Computed values

When a (100)-oriented orthorhombic ruthenium diboride surface (18.5 Å thick film) is calculated with DFT-r2SCAN, the E$_{surf}$ is 2.7 J m-2. When tetragonal Au3 In1 Sn4 Sr2 (P-4m2, #115) is calculated with optPBE-vdW, the volume is 27 Å³/atom. We ran DFT-r2SCAN on a neutral Sn-on-Au antisite in Ag2AuSn (P4/mmm) (32-atom cell) and found that its density of states within about 0.4 eV of the Fermi energy is 0.303 states/eV per atom. We ran SevenNet-l3i5 (machine-learned potential) on a tantalum atom occupying a titanium lattice site in β-Ti$_3$Au (Pm-3n, #223) (site fraction 1/24) and found that its energy of substitution is 0.5 eV. When a neutral missing antimony atom (next to 4 Al) in rhombohedral Al1 Ga1 Sb2 (R3m, #160) (vs. pure elements, 32 atoms/cell) is calculated with DFT (LDA), the energy of formation is 3.4 eV. We ran MACE-MPA-0 (machine-learned potential) on tetragonal Ag1 Pd1 Zr1 (I4mm, #107) and found that its volume is 19 Å³/atom. When a silver atom occupying a zinc lattice site in chalcopyrite zinc tin arsenide (site fraction 1/8) is calculated with rev-vdW-DF2 (remark: doubtful: it includes the strain energy of another functional's geometry), the energy of substitution is 1.2 eV. We ran DFT-r2SCAN on a (0001) film of Li2NiO2 (about 10 Å thick, with Cu for the outermost Li) and found that its density of states within about 0.2 eV of the Fermi energy is 0.245 states/eV per atom, its degree of spin polarisation around E$_F$ is 73.00 % and its largest atomic spin magnetic moment is 1.593 Bohr magnetons. We ran DFT-PBEsol on a (11-20)-oriented rhombohedral Cs1 La1 S1 Te1 surface (R3m, #160) (6.7 Å thick film) and found that its ionisation energy is 3.9 eV. When a (100)-oriented orthorhombic Ca2 Cl5 Rb1 surface (Immm, #71) (8.4 Å thick film) is calculated with DFT-r2SCAN, the calculated direct band gap is 5.291 eV. When a zinc atom occupying a platinum lattice site in fluorite-type platinum dialuminide (Fm-3m, #225) (site fraction 1/8) is calculated with DFT-r2SCAN, the energy of substitution is 2.6 eV. We ran DFT-PBEsol on Cs2PdH6 (Fm-3m) and found that its formation energy per atom is -0.3 eV/atom. When orthorhombic Cr1 F1 I3 Tl2 (Immm, #71) is calculated with DFT-r2SCAN (remark: doubtful), the calculated band gap is 0.0 eV. We ran DFT-r2SCAN on the (001) surface of PtCu4 (I4/m) (5.5 Å film) and found that its calculated band gap is 0.0 eV. We ran DFT-PBEsol on KLiPdCl6 (P312) and found that its Debye temperature from elastic constants is 181.2 K. When a lithium atom occupying a magnesium lattice site (site 1 of 2) in rhombohedral Bi1 Mg1 O3 (R3, #146) (site fraction 1/8) is calculated with DFT-PBEsol (remark: doubtful: the moment doesn't fit the electron count, so bands are partly filled on this k-mesh), the M$_{tot}$ per cell is 0.507 Bohr magnetons and the largest atomic spin magnetic moment is 0.038 Bohr magnetons. We ran DFT-PBEsol on a neutral missing manganese atom (site 1 of 2) in monoclinic Mn3 Rb2 S4 (C2/m, #12) (simulation box of 36 atoms) (remark: not the ground state) and found that its M$_{tot}$ per cell is 53 Bohr magnetons and its largest atomic spin magnetic moment is 4.177 Bohr magnetons. We ran MACE-MPA-0 (machine-learned potential) on rhombohedral S1 Te1 Y2 (R3m, #160) (remark: without LO-TO splitting) and found that its highest phonon wavenumber at q = 0 (without LO–TO splitting) is 264 1/cm. When the (010) surface of LuBiO4 (C2/c) (16.4 Å film) is calculated with HSEsol+SOC (remark: doubtful: it includes the strain energy of another functional's geometry), the E$_{surf}$ is 1.4 J m-2. When an aluminum atom occupying a mercury lattice site in tetragonal mercury chromium selenide (I4$_1$/amd, #141) (site fraction 1/4) is calculated with DFT-HSE06, the density of states within about 0.4 eV of the Fermi energy is 0.138 states/eV per atom, the degree of spin polarisation around E$_F$ is 87.39 %, the M$_{tot}$ per cell is 24.95 Bohr magnetons and the largest atomic spin magnetic moment is 3.287 Bohr magnetons. When Mn5Si3-type Y$_5$Si$_3$ is calculated with BEEF-vdW, the density of states within about 0.4 eV of the Fermi energy is 0.657 states/eV per atom. We ran TASK on Cd substituting for Al (11-fold site) in Cu2Al3 (P-3m1) (1 in 18) and found that its density of states within about 0.4 eV of the Fermi energy is 0.210 states/eV per atom. When a (100)-oriented tetragonal Ga1 Pt2 Si1 Y1 surface (P4/nmm, #129) (6.2 Å thick film) is calculated with BEEF-vdW, the calculated band gap is 0.0 eV. When Gd substituting for Ta in Ta (Im-3m) (1 in 32) is calculated with DFT-PBEsol, the a-axis length is 3.294 Å, the mean distance between the dopant and its 8 nearest neighbours is 2.921 Å and the atomic volume change ΔΩ/Ω$_0$ is 1.166 %. When orthorhombic Ag3 Cu1 In1 (Pnma, #62) is calculated with r2SCAN+D3(BJ)-ATM, the density of states within about 0.4 eV of the Fermi energy is 0.259 states/eV per atom. When a sheet of TiP2O6F2 (P-3m1) (3 layers) is calculated with mTASK, the ionisation energy is 8.1 eV. We ran SCAN+rVV10 on tetragonal Al5 Co4 V1 (P4/mmm, #123) and found that its density of states within about 0.2 eV of the Fermi energy is 0.410 states/eV per atom. We ran DFT-PBEsol on orthorhombic Co1 Fe4 Mn2 Ni4 Pd1 (Pmm2, #25) and found that its volume is 11 Å³/atom. When a (010)-oriented monoclinic N2 Ra1 surface (C2/c, #15) (6.7 Å thick film) is calculated with rMS-RPBEl, the WF is 1.4 eV. We ran DFT-HSE06 on a cadmium atom occupying a silicon lattice site in trigonal In1 Si1 Te3 (P-31m, #162) (site fraction 1/6) and found that its calculated max. energy gap near E$_F$ is 0.267 eV and its calculated occupied-unoccupied gap is 0.000 eV. When neutral hydrogen at an interstitial site in monoclinic Cd1 Hg5 S1 Te5 (Cm, #8) (vs. pure elements, 36 atoms/cell) is calculated with r2SCAN+SOC (remark: doubtful: it includes the strain energy of another functional's geometry), the energy of formation is 0.6 eV. When Co substituting for Al in ScAlO3 perovskite (Pnma) (1 in 8) is calculated with DFT-HSE06, the calculated max. energy gap near E$_F$ is 4.874 eV and the calculated occupied-unoccupied gap is 4.874 eV.